| Crystal | Symmetry | Case | Method | Remark | Ballistic conductance normalised by that of the bare film for the same transport direction |
|---|---|---|---|---|---|
| tetragonal tantalum monoarsenide | I4₁md | freestanding 1.17-nm-thick (001)-oriented thin film, asymmetric slab of 8 atomic layers, ordered H adlayer (8.4 atoms/nm²) on the Ta-terminated top surface, 300 K, transport along the lower-conductivity in-plane <100> direction | r2SCAN | not checked against measurements; for the clean film: a lower magnetic state may have been missed; for the clean film: magnetic here, unlike the bulk, perhaps spuriously | 1.21 |
| hexagonal molybdenum monophosphide | P6̄m2 | freestanding 1.13-nm-thick (112̄0)-oriented thin film, 7 atomic planes, ordered array of 5.6 H adatoms per nm² on the upper surface, at 300 K, current flow in the [0001] direction | PBEsol on rescaled r2SCAN geometries | not checked against measurements; functionals differ widely on its moments; for the clean film: very sensitive to the Fermi level | 1.14 |
| tetragonal tantalum monophosphide | I4₁md | freestanding 0.57-nm-thick (001)-oriented thin film, asymmetric slab of 4 atomic layers, ordered Cl adlayer (9 atoms/nm²) on the Ta-terminated top surface, 300 K, transport along the lower-conductivity in-plane <100> direction | RPBE on rescaled r2SCAN geometries | not checked against measurements; for the clean film: functionals differ widely on its moments | 0.562 |